{"compound": "WV2Si6", "space_group": "C222, orthorhombic", "system": "uniaxial [001] strain of +1%", "method": "DFT-r2SCAN", "longest center-to-vertex distance in the W coordination polyhedron [Å]": 2.652, "mean transverse normal strain [%]": -0.214}